DFT results

When hcp yttrium (P63/mmc, #194) (uniaxial [11-20] strain of +1.5%, laterally clamped) is calculated with MEAM (force field), the strain energy is 1.738 meV per atom and the uniaxial stress σ (positive in tension) is 1.105 GPa.
We ran LDA on La2Co3Cu3 (Pmmm) (-2.4% biaxial strain in the (001) plane) and found that its strain energy is 8.804 meV per atom.
We ran GFN1-xTB (tight binding) on SnSi2 (Imma, #74) (+1.5% shear deformation between [100] and [001]) and found that its strain energy is 0.734 meV per atom and its shearing stress is 0.631 GPa.
When YSc4InN6 (Cm) (-4.5% uniaxial strain along [010], other dimensions held) is calculated with r²SCAN (remark: doubtful: two programs disagree under PBEsol), the strain energy is 33.70 meV per atom.
When WMoN2 (Pmm2) (-3% biaxial strain in the (100) plane) is calculated with optB86b-vdW, the strain energy is 46.08 meV per atom and the direction-averaged in-plane stress σip (positive for tension) is -25.02 GPa.
We ran MACE-MPA-0 (machine-learned potential) on TiHf3C3N (R3m) (+1% biaxial strain in the (0001) plane, other dimensions held) and found that its strain energy is 4.958 meV per atom and its direction-averaged in-plane stress σip (positive for tension) is 6.584 GPa.
We ran MACE-MPA-0 (machine-learned potential) on TaWCo3Cu (R3m, #160) ((0001) in-plane biaxial strain of +1%) and found that its strain energy is 2.907 meV per atom and its direction-averaged in-plane stress σip (positive for tension) is 3.556 GPa.
We ran GGA-PBE on hexagonal lanthanum oxysulfide ((0001) in-plane biaxial strain of +0.75%) and found that its strain energy is 1.054 meV per atom and its direction-averaged in-plane stress σip (positive for tension) is 1.234 GPa.
We ran r2SCAN+D4 on α-quartz silicon dioxide (P3221, #154) ((0001) in-plane biaxial strain of +3.6%, no out-of-plane cell relaxation) and found that its strain energy is 7.219 meV per atom and its direction-averaged in-plane stress σip (positive for tension) is 2.759 GPa.
When tetragonal zirconium dioxide (+1.12% shear deformation between [110] and [001]) is calculated with GGA-PBEsol, the strain energy is 0.139 meV per atom and the shearing stress is 0.358 GPa.
We ran SevenNet-0 (machine-learned potential) on layered LCO (R-3m, #166) (under uniaxial strain of +1.5% in the [0001] direction) and found that its strain energy is 0.594 meV per atom and its uniaxial stress σ (positive in tension) is 1.537 GPa.
When Pb4C3Ge (P-43m) (-0.75% uniaxial strain along [110]) is calculated with PET-MAD-S 1.6 (machine-learned potential), the strain energy is 0.314 meV per atom and the uniaxial stress σ (positive in tension) is -0.651 GPa.
When Fe5Pt3Ni4 (Pm, #6) ((001) in-plane biaxial strain of +2.4%, no out-of-plane cell relaxation) is calculated with MACE-MPA-0 (machine-learned potential), the strain energy is 18.96 meV per atom and the direction-averaged in-plane stress σip (positive for tension) is 9.398 GPa.
When a two-dimensional (2D) nanosheet of GaS (gallium(II) sulfide) (+3.6% in-plane biaxial strain) is calculated with r2SCAN+SOC, the strain energy is 23.83 meV per atom and the average in-plane stress σ2D (+ tensile, − compressive) is 3.485 N/m.
We ran PET-OMAD-S (machine-learned potential) on SnSi5 (Imm2, #44) ((001) in-plane biaxial strain of -1%) and found that its strain energy is 1.623 meV per atom and its direction-averaged in-plane stress σip (positive for tension) is -1.196 GPa.
We ran LDA on In2GaAlO6 (Cm, #8) (under uniaxial strain of +1.5% in the [010] direction) and found that its strain energy is 1.288 meV per atom and its uniaxial stress σ (positive in tension) is 2.820 GPa.